Calculated properties

Within MACE-MPA-0 (machine-learned potential), perovskite RuYO3 is found to have a Voigt–Reuss–Hill shear modulus of 49.63 GPa, an aggregate Young's modulus Y (VRH) of 137.0 GPa, a polycrystalline Poisson's ratio ν (Hill average) of 0.381, an isotropic aggregate VP of 6.182 km/s, a transverse sound velocity vt of the polycrystalline aggregate of 2.714 km/s and a Debye temperature from elastic wave velocities of 401.5 K. SnY4La2SiC2 (No. 139) was studied in PET-MAD-S 1.6 (machine-learned potential), where its Voigt–Reuss–Hill shear modulus equals 54.20 GPa, its aggregate Young's modulus Y (VRH) equals 131.3 GPa, its maximum zone-centre phonon frequency ω_max of the modelled cell equals 484.0 cm^-1, its polycrystalline Poisson's ratio ν (Hill average) equals 0.212, its isotropic aggregate VP equals 5.200 km/s and its transverse sound velocity vt of the polycrystalline aggregate equals 3.145 km/s. Within PET-OMAD-S (machine-learned potential), CaAuSi (Pmma) is found to have a Voigt–Reuss–Hill shear modulus of 28.53 GPa, an aggregate Young's modulus Y (VRH) of 75.24 GPa, a polycrystalline Poisson's ratio ν (Hill average) of 0.319, an isotropic aggregate VP of 3.951 km/s, a transverse sound velocity vt of the polycrystalline aggregate of 2.039 km/s and a Debye temperature from elastic wave velocities of 244.9 K. P4SeS (P-1) was studied in PET-MAD-S 1.6+D3(BJ) (machine-learned potential), where its Voigt–Reuss–Hill shear modulus equals 26.91 GPa, its aggregate Young's modulus Y (VRH) equals 61.75 GPa, its maximum zone-centre phonon frequency ω_max of the modelled cell equals 445.5 cm^-1, its mixing energy relative to P2Se and P2S in the P21/m structure equals -1.097 meV/atom and its polycrystalline Poisson's ratio ν (Hill average) equals 0.147. Within MACE-MPA-0 (machine-learned potential), ZrVP (P-62m) is found to have a Voigt–Reuss–Hill shear modulus of 104.2 GPa, an aggregate Young's modulus Y (VRH) of 263.9 GPa, a second-order elastic constant C11 of 325.8 GPa, a second-order elastic constant C12 of 123.0 GPa, a second-order elastic constant C13 of 133.9 GPa and a second-order elastic constant C33 of 262.0 GPa. Within PET-OMAD-S (machine-learned potential), half-Heusler BiPtLu is found to have a Voigt–Reuss–Hill shear modulus of 44.18 GPa, an aggregate Young's modulus Y (VRH) of 115.6 GPa, a second-order elastic constant C11 of 160.9 GPa, a second-order elastic constant C12 of 70.27 GPa, a second-order elastic constant C44 of 43.44 GPa and a polycrystalline Poisson's ratio ν (Hill average) of 0.308. CsSbI6 (No. 166) was studied in GGA-PBEsol, where its Voigt–Reuss–Hill shear modulus equals 6.42 GPa, its aggregate Young's modulus Y (VRH) equals 17.04 GPa, its polycrystalline Poisson's ratio ν (Hill average) equals 0.326, its isotropic aggregate VP equals 2.233 km/s, its transverse sound velocity vt of the polycrystalline aggregate equals 1.135 km/s and its Debye temperature from elastic wave velocities equals 108.7 K. Within GGA-PBEsol, Ba2HfPtO6 (Fm-3m) is found to have a Voigt–Reuss–Hill shear modulus of 99.75 GPa, an aggregate Young's modulus Y (VRH) of 253.0 GPa, a second-order elastic constant C11 of 368.9 GPa, a second-order elastic constant C12 of 88.24 GPa and a second-order elastic constant C44 of 79.15 GPa. InLu3C6N12 (No. 146) was studied in GGA-PBEsol, where its Voigt–Reuss–Hill shear modulus equals 26.69 GPa, its aggregate Young's modulus Y (VRH) equals 72.30 GPa, its maximum zone-centre phonon frequency ω_max of the modelled cell equals 2238 cm^-1, its mixing energy relative to Lu2C3N6 and In2C3N6 in the R-3c structure equals 5.199 meV/atom, its polycrystalline Poisson's ratio ν (Hill average) equals 0.354 and its isotropic aggregate VP equals 5.143 km/s. Within GGA-PBEsol, TaCu3S2Te2 (No. 35) is found to have a Voigt–Reuss–Hill shear modulus of 25.99 GPa, an aggregate Young's modulus Y (VRH) of 64.58 GPa, a polycrystalline Poisson's ratio ν (Hill average) of 0.242, an isotropic aggregate VP of 3.471 km/s and a transverse sound velocity vt of the polycrystalline aggregate of 2.024 km/s. Within GGA-PBEsol, Zn3HgS2Te2 (No. 156) is found to have a Voigt–Reuss–Hill shear modulus of 19.35 GPa, an aggregate Young's modulus Y (VRH) of 51.92 GPa, a second-order elastic constant C11 of 78.54 GPa, a second-order elastic constant C12 of 41.32 GPa, a second-order elastic constant C13 of 35.80 GPa and a second-order elastic constant C33 of 112.4 GPa. Within PET-MAD-S 1.6 (machine-learned potential), CdSiF6 (No. 148) is found to have a Voigt–Reuss–Hill shear modulus of 21.34 GPa, an aggregate Young's modulus Y (VRH) of 50.80 GPa, a second-order elastic constant C11 of 52.00 GPa, a second-order elastic constant C12 of -2.86 GPa, a second-order elastic constant C13 of 24.92 GPa and a second-order elastic constant C33 of 73.32 GPa. Within PET-OMat-S (machine-learned potential), FeBa2SbO6 (No. 225) (remark: not the ground state) is found to have a Voigt–Reuss–Hill shear modulus of 75.80 GPa, an aggregate Young's modulus Y (VRH) of 191.6 GPa, a second-order elastic constant C11 of 205.2 GPa, a second-order elastic constant C12 of 100.5 GPa, a second-order elastic constant C44 of 97.14 GPa and a polycrystalline Poisson's ratio ν (Hill average) of 0.264. KCsGe2F6 (No. 6) was studied in SevenNet-l3i5+D3(BJ) (machine-learned potential), where its Voigt–Reuss–Hill shear modulus equals 7.21 GPa, its aggregate Young's modulus Y (VRH) equals 18.59 GPa, its maximum zone-centre phonon frequency ω_max of the modelled cell equals 457.4 cm^-1, its mixing energy relative to KGeF3 and CsGeF3 in the P21/m structure equals 9.307 meV/atom, its polycrystalline Poisson's ratio ν (Hill average) equals 0.289 and its isotropic aggregate VP equals 2.647 km/s. NiPtTi2Si2 (No. 31) was studied in MACE-MPA-0 (machine-learned potential), where its Voigt–Reuss–Hill shear modulus equals 87.11 GPa, its aggregate Young's modulus Y (VRH) equals 224.2 GPa, its polycrystalline Poisson's ratio ν (Hill average) equals 0.287, its isotropic aggregate VP equals 6.073 km/s, its transverse sound velocity vt of the polycrystalline aggregate equals 3.320 km/s and its Debye temperature from elastic wave velocities equals 455.1 K. Al8P7As (No. 160) was studied in PET-OMAD-S (machine-learned potential), where its Voigt–Reuss–Hill shear modulus equals 41.85 GPa, its aggregate Young's modulus Y (VRH) equals 107.1 GPa, its second-order elastic constant C11 equals 144.8 GPa, its second-order elastic constant C12 equals 53.38 GPa, its second-order elastic constant C13 equals 44.12 GPa and its second-order elastic constant C33 equals 154.2 GPa.